| Formula | Space group | System | Functional | Remark | Result |
|---|---|---|---|---|---|
| Ta2NbGe3Si3 | C2 | +1.5% uniaxial strain along [100] | GGA-PBEsol | - | average DOS within approximately ±0.2 eV of the Fermi level 0.364 states/eV per atom; elastic strain energy 2.988 meV atom⁻¹; σ (uniaxial, tension positive) 4.384 GPa |
| Heusler LuAu$_{2}$In | - | (001) in-plane biaxial strain of +3% | LDA+SOC | - | average DOS within approximately ±0.2 eV of the Fermi level 0.392 states/eV per atom; Fermi velocity averaged over the Fermi surface 8.423 10⁵ m/s |
| ordered HfGa$_{0.5}$Al$_{0.5}$ | Cmmm | (010) in-plane biaxial strain of +2% | DFT-LDA | - | average DOS within approximately ±0.2 eV of the Fermi level 0.717 states/eV per atom; elastic strain energy 7.371 meV atom⁻¹; ⟨σ$_{∥}$⟩ (tension positive) 3.507 GPa |
| AgScSe$_{2}$ | P4/mmm | - | PW91 | - | average DOS within approximately ±0.2 eV of the Fermi level 0.344 states/eV per atom; Fermi velocity averaged over the Fermi surface 4.989 10⁵ m/s |
| Ge$_{3}$Sn$_{2}$C$_{3}$ | P3m1 | - | GGA-PBE | - | average DOS within approximately ±0.2 eV of the Fermi level 0.319 states/eV per atom |
| Ca$_{3}$In | Fm-3m | (001) in-plane biaxial strain of +2% | AM05 | - | average DOS within approximately ±0.2 eV of the Fermi level 0.712 states/eV per atom; Fermi velocity averaged over the Fermi surface 4.180 10⁵ m/s |
| ordered W$_{0.125}$Mo$_{0.875}$ | P2/m | - | GGA-PBEsol | - | average DOS within approximately ±0.2 eV of the Fermi level 0.634 states/eV per atom |
| B2 ruthenium monosilicide | - | - | SCAN | - | average DOS within approximately ±0.2 eV of the Fermi level 0.111 states/eV per atom; E − E(P213) -47.61 meV atom⁻¹ |
| V$_{2}$H (divanadium hydride) | C222 | (100) in-plane biaxial strain of -0.8% | GGA-PBE | - | average DOS within approximately ±0.2 eV of the Fermi level 0.676 states/eV per atom; Fermi velocity averaged over the Fermi surface 3.304 10⁵ m/s; elastic strain energy 1.331 meV atom⁻¹; ⟨σ$_{∥}$⟩ (tension positive) -2.757 GPa |
| Cu$_{2}$SbBi | P-6m2 | - | GGA-PBE | - | average DOS within approximately ±0.2 eV of the Fermi level 0.422 states/eV per atom; Fermi velocity averaged over the Fermi surface 8.009 10⁵ m/s |
| SnGeCS | R3m | at 8 GPa | GGA-PBE | - | average DOS within approximately ±0.2 eV of the Fermi level 0.212 states/eV per atom |
| B27 titanium monosilicide | - | - | DFT-LDA | - | average DOS within approximately ±0.2 eV of the Fermi level 0.288 states/eV per atom |
| CoNiSi2 | Pmn21 | -0.5% biaxial strain in the (100) plane | GGA-PBE | - | average DOS within approximately ±0.2 eV of the Fermi level 0.350 states/eV per atom; elastic strain energy 0.123 meV atom⁻¹; ⟨σ$_{∥}$⟩ (tension positive) -0.550 GPa |
| MnSnN$_{2}$ | P3m1 | ε$_{biax}$ = +1.5% in the (0001) plane, all other strains zero | rev-vdW-DF2 | - | average DOS within approximately ±0.2 eV of the Fermi level 0.434 states/eV per atom; spin polarisation near the Fermi level -2.56 %; largest single-site spin moment (m$_{max}$) 2.374 μB; elastic strain energy 4.900 meV atom⁻¹; ⟨σ$_{∥}$⟩ (tension positive) 3.627 GPa |
| Mn$_{2}$NiAgAl$_{4}$ | Pmmm | - | GGA-PBEsol | - | average DOS within approximately ±0.2 eV of the Fermi level 0.402 states/eV per atom; spin polarisation near the Fermi level -18.66 %; largest single-site spin moment (m$_{max}$) 2.233 μB |
| TaNbN2 | P-6m2 | - | GGA-PBEsol | - | average DOS within approximately ±0.2 eV of the Fermi level 0.073 states/eV per atom; shear modulus (VRH average) 242.7 GPa; E$_{VRH}$ 591.7 GPa; c$_{11}$ 638.8 GPa; c$_{12}$ 219.9 GPa; c$_{13}$ 154.8 GPa |
| MnPtTe$_{2}$ | Pmma | uniaxial [100] strain of +2% | r2SCAN meta-GGA | doubtful: it relaxed to a cell whose proportions differ from the given one's by over 8% | average DOS within approximately ±0.2 eV of the Fermi level 0.537 states/eV per atom; spin polarisation near the Fermi level -3.58 %; largest single-site spin moment (m$_{max}$) 4.270 μB; elastic strain energy 0.393 meV atom⁻¹; σ (uniaxial, tension positive) 0.345 GPa |
| SiIn | P6$_{3}$mc | - | r2SCAN meta-GGA | - | average DOS within approximately ±0.2 eV of the Fermi level 0.498 states/eV per atom; Fermi velocity averaged over the Fermi surface 7.303 10⁵ m/s |
| ordered Sn$_{0.375}$Si$_{0.125}$Ge$_{0.5}$ | P-43m | (001) in-plane biaxial strain of -2.4% | optB88-vdW | - | average DOS within approximately ±0.2 eV of the Fermi level 0.017 states/eV per atom |
| CuInO2 | Cmc21 | at 2.5 GPa | GGA-PBE | - | average DOS within approximately ±0.2 eV of the Fermi level 0.184 states/eV per atom |
| Zr2VWSe8 | - | two-dimensional crystal, with the lattice vectors of Zr2VWS8 | GGA-PBEsol | - | average DOS within approximately ±0.2 eV of the Fermi level 0.588 states/eV per atom; spin polarisation near the Fermi level 26.56 % |
| ZrSnSe4 | P2/m | - | GGA-PBE | - | average DOS within approximately ±0.2 eV of the Fermi level 0.237 states/eV per atom |
| Ta2Si3C5 | R3m | - | GGA-PBE | - | average DOS within approximately ±0.2 eV of the Fermi level 0.196 states/eV per atom |
| NiAl5 | C2/m | -1.5% uniaxial strain along [100] | GGA-PBEsol | - | average DOS within approximately ±0.2 eV of the Fermi level 0.367 states/eV per atom |
| TaVSe$_{2}$ | R-3m | in the TaVS$_{2}$ lattice | GGA-PBE | - | average DOS within approximately ±0.2 eV of the Fermi level 1.020 states/eV per atom; Fermi velocity averaged over the Fermi surface 3.590 10⁵ m/s |
| TiHfCN | P4/mmm | - | GGA-PBE | - | average DOS within approximately ±0.2 eV of the Fermi level 0.313 states/eV per atom; Fermi velocity averaged over the Fermi surface 6.383 10⁵ m/s |
| Zn$_{3}$PBi | Pmm2 | ε$_{biax}$ = +2.4% in the (001) plane, all other strains zero | GGA-PBEsol | - | average DOS within approximately ±0.2 eV of the Fermi level 0.249 states/eV per atom; ⟨σ$_{∥}$⟩ (tension positive) 2.536 GPa |
| CrWN2 | Pmm2 | - | PW91 | - | average DOS within approximately ±0.2 eV of the Fermi level 0.621 states/eV per atom; Fermi velocity averaged over the Fermi surface 3.381 10⁵ m/s |
| NbOSe | Cmmm | - | DFT-LDA | - | average DOS within approximately ±0.2 eV of the Fermi level 0.539 states/eV per atom |
| C15 ZrV$_{2}$ | - | - | PBE+rVV10L | - | average DOS within approximately ±0.2 eV of the Fermi level 2.088 states/eV per atom |
| Cu$_{6}$GaBi | P-6m2 | (0001) in-plane biaxial strain of +1% | LAK | - | average DOS within approximately ±0.2 eV of the Fermi level 0.287 states/eV per atom |
| MnBi$_{2}$SnO$_{6}$ | Cm | - | r2SCAN meta-GGA | - | average DOS within approximately ±0.2 eV of the Fermi level 0.084 states/eV per atom; spin polarisation near the Fermi level 26.25 %; largest single-site spin moment (m$_{max}$) 3.939 μB |